1. C4H4Br2CuN8O6 in P21/c: r2SCAN+rVV10 modulus of rigidity (G) 17.8 GPa, tensile modulus 45.0 GPa, Poisson's coefficient ν 0.27, mass density 2.80 g cm⁻³, bulk modulus 25.1 GPa, universal anisotropy index A^U 4.4
2. AgCaZn2 in Cmcm: r²SCAN modulus of rigidity (G) 20.8 GPa, tensile modulus 55.9 GPa, Poisson's coefficient ν 0.35, mass density 5.87 g cm⁻³, bulk modulus 60.4 GPa, universal anisotropy index A^U 0.43
3. GaScZr in P63/mmc: r²SCAN modulus of rigidity (G) 48.1 GPa, tensile modulus 123 GPa, Poisson's coefficient ν 0.27, mass density 5.64 g cm⁻³, bulk modulus 90.4 GPa, universal anisotropy index A^U 0.45
4. tetragonal SeTl in I4/mcm: r2SCAN+rVV10 modulus of rigidity (G) 15.3 GPa, tensile modulus 39.4 GPa, Poisson's coefficient ν 0.29, mass density 8.32 g cm⁻³, bulk modulus 30.3 GPa, universal anisotropy index A^U 0.29; vs lab value: density = 8.15 g/cm³ (tetragonal), bulk modulus = 26.8 GPa (SeTl type (SeTl I), polycrystal, 298 K, high-pressure X-ray diffraction)
5. Ca2CuP2 in C2/m: r²SCAN modulus of rigidity (G) 43.8 GPa, tensile modulus 108 GPa, Poisson's coefficient ν 0.24, mass density 3.39 g cm⁻³, bulk modulus 68.1 GPa, universal anisotropy index A^U 0.84
6. La3Pt2B2N3 in I4/mmm: r²SCAN modulus of rigidity (G) 83.8 GPa, tensile modulus 215 GPa, Poisson's coefficient ν 0.28, mass density 9.44 g cm⁻³, bulk modulus 167 GPa, universal anisotropy index A^U 0.48
7. HfZn6Zr2 in P6/mmm: r²SCAN modulus of rigidity (G) 74.6 GPa, tensile modulus 185 GPa, Poisson's coefficient ν 0.24, mass density 8.25 g cm⁻³, bulk modulus 117 GPa, universal anisotropy index A^U 0.32
8. Ba2NO3Ta in Immm: r²SCAN modulus of rigidity (G) 64.0 GPa, tensile modulus 164 GPa, Poisson's coefficient ν 0.28, mass density 7.57 g cm⁻³, bulk modulus 121 GPa, universal anisotropy index A^U 0.89